DFT results

Q: What does r2SCAN + T-matrix and Boltzmann transport give for an As interstitial defect in zinc-blende BP (space group F4̄3m) (charge -1, no free-carrier scattering) (remark: this method missed its lab check on dopants that give free carriers)?
A: The critical defect density nc for a 10% loss of lattice thermal conductivity (LTC) at room temperature is 9.2e+17 cm^-3 and the critical defect density nc for a 50% loss of lattice thermal conductivity (LTC) at room temperature is 2e+19 cm^-3.

Q: What does ωB97M(2)//PBE0-D3(BJ) give for the gas-phase reaction RhCp(C2H4)(CO) → RhCp(C2H4) + CO (remark: not checked against measurements)?
A: The bond dissociation enthalpy at 298 K is 215.1 kJ/mol.

Q: What does HSE06 ΔSCF on r2SCAN+rVV10 geometries give for a Si atom (in Cl4HOSi2; bonded to 3 Cl and Si) of the adsorbed product of the step O-Si(SiCl3)Cl2* + H2O → O-Si(SiCl3)Cl(OH)* + HCl (earlier: Si2Cl6 binds at O-H and loses Cl as HCl; SiCl3 = trichlorosilyl) on a-SiO₂ functionalized with OH at 4.1 groups/nm² (coverage 0.69 per nm²) (remark: its lab check passed, but had no case like this; one small patch, and a learned potential made the glass; the surface is metastable, as it has a lower form; the product may have lower forms)?
A: The silicon 2p3/2 ionisation energy referred to the adsorbate-free surface's vacuum level after calibration against a single measured line is 108.65 eV and the silicon 2p3/2 core-electron binding energy shift (ΔCEBE) from the same level in the substrate is -0.26 eV.

Q: What does ωB97X-D3(BJ) give for gaseous ZnH(NH2)⁻ (doublet, anion of: amidohydridozinc) (remark: more diffuse functions might bind the anion more; the ion is at best metastable)?
A: The Hirshfeld charge q(Zn) is -0.27 e, the Hirshfeld atomic charge of the terminal H on the Zn centre is -0.26 e, the total Hirshfeld charge of the coordinated NH2 group is -0.47 e, the unpaired spin population on zinc from Hirshfeld analysis is 0.81, the Hirshfeld spin population on the terminal H atom bonded to the central Zn is 0.07 and the Hirshfeld spin population ρs(amido) is 0.12.

Q: What does transition-state theory on ωB97M-V//PBE0-D3(BJ) give for the gas-phase reaction Hf(OtBu)4 → Hf(OH)(OtBu)3 + Me2C=CH2 (remark: not checked against measurements)?
A: The log10 of the first-order rate coefficient at the high-pressure limit, in s⁻¹, at 200 °C is -15.8, the log10 of the first-order rate coefficient at the high-pressure limit, in s⁻¹, at 300 °C is -10.9 and the log10 of the first-order rate coefficient at the high-pressure limit, in s⁻¹, at 400 °C is -7.4.

Task: estimate the DD-RSH-CAM result for interstitial Ru in 2H-MoS2 (space group P63/mmc).
Answer: distance between Ru and its nearest neighbor S in the +2 charge state 2.39 angstrom, distance between Ru and its nearest neighbor S in the +1 charge state 2.24 angstrom, distance between Ru and its nearest neighbor S in the 0 charge state 2.21 angstrom, distance between Ru and its nearest neighbor S in the -1 charge state 2.18 angstrom and distance between Ru and its nearest neighbor S in the -2 charge state 2.17 angstrom

Q: What does PBEsol ΔSCF on HSE06 geometries give for a Ge atom (bonded to 3 Si at 2.35 to 2.38 Å and 1 Ge at 2.42 Å; 3.8 Å from the defect's centre; 4.7 Å into the Si0.75Ge0.25 from the interface) at a Si vacancy (charge 0; 4.8 Å into the Si0.75Ge0.25 from the interface) in a stack of SiO₂-capped Si₀.₇₅Ge₀.₂₅(001) pseudomorphically strained to silicon (remark: atoms' shifts narrowly missed their lab check; one small model of the interface; the alloy is an ordered stand-in)?
A: The Ge 2p XPS peak shift towards higher binding energy from the mean peak position inside defect-free Si₀.₇₅Ge₀.₂₅ is -0.14 eV, the initial-state contribution to the Ge 2p core-level shift relative to the mean line position inside defect-free Si₀.₇₅Ge₀.₂₅ is -0.10 eV and the Ge 2p core-level shift due to final-state screening, measured from the interior average of the Si₀.₇₅Ge₀.₂₅ with the defect absent is -0.04 eV.

Q: What does DFT (PBEsol) give for the jump of one host Si atom into a neighboring Si vacancy in MoSi2 (space group I4/mmm) (2.58 Å jump with fractional vector 0, 0, 0.33) (remark: not checked against measurements)?
A: The migration energy Em is 1.23 eV.

Task: estimate the r2SCAN molecular dynamics result for one impact of a neutral 5 eV Ar atom on graphite(0001) surface (incident at 45° from the normal, on a line that passes 2.00 Å from C at the top and 1.01 Å from C at the top, slab at 0 K, depths below the host's highest atom, negative above it) (remark: one trajectory, not a mean).
Answer: depth of the impinging particle after 80.6 fs of simulation time -2.21 angstrom, depth of the impinging particle after 98.8 fs of simulation time -2.53 angstrom, depth of the impinging particle after 117 fs of simulation time -2.88 angstrom, depth of the impinging particle after 135.2 fs of simulation time -3.24 angstrom and depth of the impinging particle after 153.3 fs of simulation time -3.60 angstrom

Q: What does transition-state theory on rev-vdW-DF2//r2SCAN+rVV10 give for aniline adsorbed on bare a-Al₂O₃ (1.11 nm² cell, gas at 10 Pa) (remark: this method missed its lab check on desorption; one patch of a glass that a learned potential made)?
A: The log10 of the equilibrium site occupancy (fraction of sites) by the intact molecule at 250 °C, neglecting reactions is -0.1.

Task: estimate the r2SCAN+rVV10 result for a TiO₂/GeO₂ superlattice (rutile phase, (101) stacking) (2 and 1 cation planes in turn, stress-free, space group P21/c) (remark: not checked against measurements).
Answer: effective coordination number (ECoN) of Ge 6, largest deviation of Ge from its ideal lattice site 0.00 angstrom and largest deviation of O from its ideal lattice site 0.06 angstrom

Task: estimate the r2SCAN+rVV10 result for ZrO₂ in the antipolar Pbca structure, dual-substituted on the cation sublattice with 3.12% Ca and 6.25% Ta (stress-free, one quasi-random Zr29Ta2CaO64 cell).
Answer: unit-cell volume per cation site 33.59 Å^3

Task: estimate the HSE06 hybrid DFT result for interstitial Be in monoclinic HfO2 (space group P21/c) (in the lowest form on its migration path) (remark: a rival form or path lies close; not checked against measurements).
Answer: relaxation volume in charge state +2 with the Fermi level at the valence band maximum 2.1 Å^3 and V_rel (q = +2, EF = CBM) 2.3 Å^3

Q: What does DFT (PBEsol) give for anatase TiO2 with 1 Sc for Ti and 1 P for Ti in 8 formula units (lowest arrangement found, stress-free, space group Cm, the ideal anatase cell's axes a ≤ b, single domain at 0 K and fixed strain) (remark: the same calculation in r2SCAN+rVV10 missed its lab check; the cell is polar, so this may be a frozen ferroelectric's response)?
A: The orientationally averaged static dielectric constant is 31.3, the static relative permittivity along the a axis is 39.5, the εb(0) is 34.1 and the static permittivity εc is 20.2.

Q: What does DFT (PBEsol) give for interstitial O in 3C-SiC (space group F-43m) (in the lowest form on its migration path) (remark: depends on the cell's size; not checked against measurements)?
A: The lowest principal elastic dipole moment at charge 0 (positive sign: defect expands the lattice) is 2.6 eV, the median of the three elastic dipole tensor eigenvalues for the defect with charge 0 (positive when the crystal tends to expand) is 5.3 eV and the largest principal value of the elastic dipole tensor in charge state 0 (positive for lattice expansion) is 33.2 eV.

Task: estimate the scalar-relativistic ωB97M-V result for an isolated pair of neutral Ca and Ag atoms (lowest electronic state found, relative to the separate atoms) (remark: not checked against measurements).
Answer: interaction energy at a separation of 0.6 Å 957.6 eV, interaction energy at a separation of 0.7 Å 551.9 eV, interaction energy at a separation of 0.8 Å 324.4 eV, interaction energy at a separation of 0.9 Å 199.0 eV, interaction energy at a separation of 1 Å 126.8 eV and interaction energy at a separation of 1.1 Å 82.81 eV

Q: What does HSE06 hybrid DFT give for V_O defect in amorphous InGaZnO₄ (168-atom sample no. 5, Fermi level at the conduction band minimum, against ½O2) (remark: a learned potential made the glass; not checked against measurements; corrected for the glass's own relaxation)?
A: The min. E_f over sites (charge state +2) is 2.36 eV.

Q: What does r2SCAN+rVV10 give for a missing Al atom at the 180° domain boundary on (101̄0) in wurtzite-phase AlN (the zigzag inversion boundary IDB*, charge -3, one defect per 185 Å² of wall) (remark: not checked against measurements; uncorrected for its images' field, which can attract the wall)?
A: The defect–wall interaction energy, with attraction counted as positive is 0.714 eV and the unsigned energy difference of the defect between the two domains is 0.000 eV.

Task: estimate the r2SCAN meta-GGA result for an O vacancy in a stack of amorphous Al2O3 between TaN(001) electrodes with 4.8 more O per nm² (7.8 Å from the electrode's outer plane at interface 1, in the amorphous Al2O3, at a site bonded to 3 Al, 8.0×10¹³ per cm²) (remark: one site in one model; includes a wider rearrangement of the stack; a lone defect's would differ; not checked against measurements).
Answer: formation energy with EF at the electrode Fermi level, relative to O₂ molecules 6.08 eV, scavenging energy for moving this site's O to an interstitial site inside the electrode (negative = favourable) 5.09 eV and ΔE_seg of O from this site to the nearer interface (negative = favourable) 3.19 eV

Q: What does optB88-vdW//rev-vdW-DF2 give for Ir(PF3)4 adsorbed on Si-terminated IrSi(011) (axes b < a < c) (remark: the same calculation in rev-vdW-DF2 missed its lab check; some starts fell apart, so it may be short-lived)?
A: The formation energy ΔEf with respect to solid iridium and gaseous HF, PH₃ and H₂ is -9.35 eV.

Task: estimate the ωB97M-V//ωB97X-D3(BJ) result for gaseous GeOBr (name: bromooxogermanium).
Answer: O 2p character of the added electron's orbital in the geometry-optimised anion 42 %, Br 4p character of the added electron's orbital in the geometry-optimised anion 31 %, Ge 4s character of the added electron's orbital in the geometry-optimised anion 15 %, Ge 4p character of the added electron's orbital in the geometry-optimised anion 8 % and root-mean-square (RMS) radius of the orbital occupied by the extra electron in the geometry-optimized anion 2.1 angstrom

Task: estimate the rev-vdW-DF2 result for the reaction Ru(Me-amd)(CO)* → Ru(Me-amd)* + CO* on Ru(10-11) (Me-amd: N,N'-dimethylacetamidinate) (remark: this method puts whole depositions too far uphill; close to its periodic image, so may depend on the cell's size).
Answer: ΔE of reaction with adsorbates at infinite separation 0.04 eV

Q: What does RPBE ΔSCF on r2SCAN+rVV10 geometries give for an O atom (bonded to C and Si, and to Al of the surface; O-C 1.44 Å, O-Si 1.95 Å, O-surface Al 1.85 Å; one of 2 alike) of intact adsorbed Si(OEt)4 on bare, unpassivated (110) NiAl (coverage 1.08 per nm²) (remark: not checked against measurements; partly dissociated, with a bond stretched by over 18%)?
A: The core-level O 1s binding-energy shift (relative to O bonded to C and Si in gaseous Si(OEt)4, after adding the adsorbate-free surface's work function) is -1.14 eV.

Task: estimate the r2SCAN+rVV10//rev-vdW-DF2 result for the reaction (EtCp)* → cyclo[C(CHCH3)CHCHCHCH]* + H* on Al/Ir-terminated IrAl(110) (remark: the same calculation in rev-vdW-DF2 missed its lab check).
Answer: ETS − EIS, with the adsorbed reactant as initial state 0.16 eV

Q: What does RPBE//rev-vdW-DF2 give for the (10-11) surface of WAl5 (space group P6322) (outer planes as cut: Al/Al/Al/W at depths of 0.0/0.3/0.7/1.0 Å) (remark: not checked against measurements; the surface reconstructs far from this termination)?
A: The surface energy γ (at mid-range chemical potentials) is 1.53 J/m^2.

Task: estimate the HSE06 hybrid DFT result for a defect pair of a N vacancy and a H interstitial defect in h-BN (space group P6₃/mmc) (at the measured lattice, charge -1, spin 1/2, about Cs symmetry, nucleus: B with 2 N at 1.48 to 1.58 Å and 1 B at 1.86 Å, with the most spin, mean of 2 alike).
Answer: boron-11 quadrupole coupling constant (QCC) 2.00 MHz, ηQ 0.59, spin-up minus spin-down electron count in the atom's Voronoi cell 0.310 electrons, atomic s spin population ρs (PAW sphere) 0.010 electrons and p-orbital spin population in the atom's PAW sphere 0.144 electrons

Task: estimate the r2SCAN meta-GGA result for a Zn atom (bonded to 4 O at 1.84 to 2.05 Å) in amorphous oxide with a metal composition of In:Ga:Zn = 1:1:2 (defect-free, quenched sample 4) (remark: such values missed their lab check; a learned potential made the glass).
Answer: QCC C_Q for Zn-67 -29.4 MHz and asymmetry parameter η of the electric field gradient tensor 0.48

Task: estimate the rev-vdW-DF2 result for B-doped Mo(110) (one substitutional B in the topmost layer) (remark: this method missed its lab check on pure metals).
Answer: substitution energy E_sub with BH₃ gas minus 3/2 H₂ as the B reservoir and solid Mo as the Mo reservoir -0.48 eV and segregation energy relative to the equivalent site 4.4 Å below the surface (negative if this site is favored) -1.26 eV

Q: What does DFT (PBEsol) give for oxygen interstitial in an tungsten(110)/amorphous HfO₂/tungsten(110) stack (1.2 Å from the electrode's outer plane at interface 1, 8.8×10¹³ per cm²) (remark: one site in one model; includes a wider rearrangement of the stack; not checked against measurements)?
A: The formation energy with EF at the electrode Fermi level, relative to O₂ molecules is -4.51 eV.

Task: estimate the DFT (PBEsol) result for polar orthorhombic ZrO₂ (space group Pca2_1) with compensating V_O on 3.12% of O sites and Al on 12.5% of cation sites, the dopants filling adjacent cation planes normal to the b axis in turn (stress-free, Zr28Al4O62 cell, single domain, axis 1 the long one and 3 along the polarization as counted from fluorite) (remark: not checked against measurements; the polar phase is strongly distorted).
Answer: piezoelectric constant e33 -0.79 C/m2, piezoelectric constant e31 0.39 C/m2, piezoelectric constant e32 -0.76 C/m2, piezoelectric constant e15 -0.04 C/m2 and piezoelectric constant e24 1.11 C/m2

Q: What does r2SCAN meta-GGA give for O-site C in monoclinic ZrO₂ (charge -2, on the O site with 4 Zr at 2.15 to 2.27 Å)?
A: The q_Bader(O) for one atom 3.1 Å from the defect center is -1.30 e, the q_Bader(O) for one atom 3.4 Å from the defect center is -1.31 e, the q_Bader(O) for one atom 3.6 Å from the defect center is -1.31 e, the q_Bader(O) for one atom 3.7 Å from the defect center is -1.37 e, the q_Bader(O) for one atom 4.3 Å from the defect center is -1.31 e and the q_Bader(Zr) for one atom 4.5 Å from the defect center is 2.64 e.

Task: estimate the r2SCAN + Boltzmann transport result for Al-terminated L12 Al3Sc(100) with one adsorbed Cl atom per cell (134 Å² surface cell) (remark: this method missed its lab check on pure metals).
Answer: complement of the specularity parameter, 1 - p (0 for specular scattering) 0.148, surface-scattering contribution to the resistivity–thickness product per surface, thick-film limit 3.98 μΩ cm nm, σ_diff per defect 17.3 Å² and resistivity-thickness product increment from surface defects, per unit areal density (1 nm⁻²), referenced to the clean surface 4.65 μΩ cm nm